Calculated properties

## InSe, sheet, -0.8% uniaxial strain along a shortest lattice vector
DFT-PBEsol results
remark: doubtful
harmonic average of the effective mass of holes over crystal directions: 3.670 m_e

## CaNbVO6 [Cm, monoclinic]
r2SCAN+rVV10 results
remark: doubtful
harmonic average of the effective mass of holes over crystal directions: 4.072 m_e

## BeCu2GeS4 [Ama2]
DFT (LDA) results
harmonic average of the effective mass of holes over crystal directions: 0.383 m_e
energy relative to the I-4 ordering: 30.24 meV/atom

## Ba2PbTiO6 [Fm-3m, cubic]
GLLB-SC results
remark: doubtful
harmonic average of the effective mass of holes over crystal directions: 1.507 m_e

## ScAg3As2O8 [C2/m, monoclinic], ε_biax = +0.8% in the (100) plane
DFT-r2SCAN results
remark: doubtful
harmonic average of the effective mass of holes over crystal directions: 3.598 m_e

## MgHgGe2P4 [I-4, tetragonal], [001] axis strained by +2.4%, remaining dimensions unchanged
WC results
harmonic average of the effective mass of holes over crystal directions: 0.280 m_e

## Rb2CuCl3 [I4/mmm, tetragonal]
TASK results
harmonic average of the effective mass of holes over crystal directions: 3.754 m_e

## CsO2Cl [Cmcm, orthorhombic]
GLLB-SC results
remark: doubtful: the differences between the cells may be largely numerical noise or rounding
harmonic average of the effective mass of holes over crystal directions: 2.839 m_e

## Ca3YNP2 [Immm], +1.5% uniaxial strain along [001]
DFT-r2SCAN results
harmonic average of the effective mass of holes over crystal directions: 0.311 m_e
E(ε) − E(0): 1.939 meV/atom
uniaxial tensile stress (negative in compression): 1.934 GPa

## BaPb2Te3 [P-3m1], +1% biaxial strain in the (0001) plane, other dimensions held
rMS-RPBEl results
harmonic average of the effective mass of holes over crystal directions: 0.379 m_e
E(ε) − E(0): 1.513 meV/atom
average in-plane stress (tensile positive): 0.704 GPa

## CdPbHg4Se2Te4 [C2, monoclinic]
r2SCAN+rVV10 results
harmonic average of the effective mass of holes over crystal directions: 0.538 m_e

## Ge6SnSi3C6 [Pm, monoclinic], ε_biax = +1% in the (001) plane
TASK results
harmonic average of the effective mass of holes over crystal directions: 0.341 m_e

## C6H7N3O3 [P21/c], -0.8% biaxial strain in the (001) plane
r2SCAN+D3(BJ) results
remark: doubtful
harmonic average of the effective mass of holes over crystal directions: 5.521 m_e

## C16H8F4I2N2O2 [P-1]
r2SCAN+D3(BJ) results
harmonic average of the effective mass of holes over crystal directions: 1.651 m_e

## MgSiS3 [C2/c]
DFT-PBEsol results
harmonic average of the effective mass of holes over crystal directions: 1.075 m_e

## CsLaSn2O6 [P4/mmm]
DFT-r2SCAN results
remark: doubtful
harmonic average of the effective mass of holes over crystal directions: 2.156 m_e

## Ba5Se2I6 [C2/m, monoclinic]
r2SCAN+rVV10 results
remark: doubtful
harmonic average of the effective mass of holes over crystal directions: 3.195 m_e

## C5H8Te3 [C2/c, monoclinic]
rVV10 results
harmonic average of the effective mass of holes over crystal directions: 1.022 m_e

## SrCaLa4O8 [Amm2, orthorhombic]
MS-PBEl results
remark: doubtful
harmonic average of the effective mass of holes over crystal directions: 2.713 m_e

## B2AsN [P-4m2, tetragonal]
GFN1-xTB (tight binding) results
harmonic average of the effective mass of holes over crystal directions: 0.384 m_e
G_Hill: 176.0 GPa
Young's modulus E in the Hill approximation: 423.1 GPa
elastic modulus C11: 518.3 GPa
elastic modulus C12: 65.60 GPa

## ZrHf3SSe7 [Cm, monoclinic]
r2SCAN+rVV10 results
harmonic average of the effective mass of holes over crystal directions: 0.280 m_e

## ErOH [F-43m]
PBEsol+U+SOC results
harmonic average of the effective mass of holes over crystal directions: 1.563 m_e
maximum local spin moment: 2.836 μB
magnitude of the largest atomic orbital magnetic moment: 3.571 μB

## MgC2 [P4_2/mnm, tetragonal], ε_biax = -1.5% in the (100) plane
DFT-PBEsol results
harmonic average of the effective mass of holes over crystal directions: 1.404 m_e
E(ε) − E(0): 1.391 meV/atom
average in-plane stress (tensile positive): -1.049 GPa

## CaTiSeO6 [P312]
DFT-PBEsol results
remark: doubtful
harmonic average of the effective mass of holes over crystal directions: 5.354 m_e